Calculated properties

r2SCAN run on Cs6BaBi4Zr4O18 [P2/m] finished: enthalpy of formation = -2.34 eV atom⁻¹
r2SCANh run on Bi3HfTiTa11O36 [P1] finished: ρ_calc = 8.44 g cm⁻³, energy relative to competing phases = 57 meV atom⁻¹
r2SCAN run on Nd3Sc2Ga3O12 garnet finished: E_b (hydrogenic donor) = 43.99 meV, donor Bohr radius = 11.6 Å, ε_static (point-charge screening) = 14.0
r2SCAN run on SrCu2Si [P63/mmc] finished: total magnetic moment per atom = 0.00 μB/atom
the study of doping limits (r2SCAN, against HSE06's band edges) run on LiMgGeSe3 [P-31m] finished: p-type doping limit above the VBM = 0.61 eV, CBM energy minus n-type Fermi-level pinning energy = 0.97 eV, min(n-type doping limit below CBM, p-type doping limit above VBM) = 0.61 eV
vdW-DF-cx run on Tl2S [R3m] finished: ρ_calc = 8.15 g cm⁻³, energy relative to competing phases = 20 meV atom⁻¹, D(E_F) = 0.04 per eV per atom [experiment: Tl2S (hexagonal, R-3): density = 8 g/cm³]
HSE06 run on MnHfW3O12 [R-3] finished: calculated band gap E_g = 4.15 eV
r2SCAN+rVV10 run on Ca4SnAs4 [P-421c] finished: ρ_calc = 3.89 g cm⁻³, energy relative to competing phases = 66 meV atom⁻¹, cohesive energy = 3.82 eV atom⁻¹
r2SCAN run on (1 0 1) Nb10O23 surface [C2/m] finished: surface energy = 0.89 J m-2
r2SCAN+rVV10 run on LaSb3Se6 [P21/m] finished: total magnetic moment per atom = 0.00 μB/atom
r2SCAN run on AgAlSi2As4 [I-4] finished: enthalpy of formation = -0.18 eV atom⁻¹
r2SCAN run on (1 0 0) BeGeAs2 surface [P41212] finished: ionization potential (IP) = 5.24 eV
r2SCAN+rVV10 run on YSn2O3Cl [P4/nmm] finished: total magnetic moment per atom = 0.00 μB/atom
r2SCAN run on CePrF6 [P321] finished: V/N = 13.2 Å3/atom
r2SCAN run on (0 0 1) SrCa(SO4)2 surface [Pmmn] finished: surface energy = 0.44 J m-2
r2SCAN+rVV10 run on Zn3Al2As4 [P-42m] finished: total magnetic moment per atom = 0.00 μB/atom
r2SCAN run on CuAmO2 [R-3m] finished: V/N = 16.8 Å3/atom
r2SCAN run on CaB2C2 [I4/mcm], (001) surface finished: surface energy = 1.39 J m-2
r2SCAN run on Zr14N19 [Cmcm] finished: V/N = 12.2 Å3/atom
HSE06 run on CuZn2Al3O8 [R-3m] finished: calculated band gap E_g = 2.77 eV
r2SCAN run on Rb2In3Re5O20 [I-4] finished: V/N = 18.1 Å3/atom
r2SCAN run on Y5O4 [P63/mmc] finished: ρ_calc = 4.55 g cm⁻³, energy relative to competing phases = 79 meV atom⁻¹, cohesive energy = 6.34 eV atom⁻¹, D(E_F) = 0.15 per eV per atom
r2SCAN run on (2 1 0) Mg3Ni2 surface [P4132], nonmagnetic calculation finished: work function = 3.47 eV
r2SCAN run on TaNb2Au2C2 [R-3m] finished: modulus of rigidity (G) = 89 GPa, Young's modulus = 234 GPa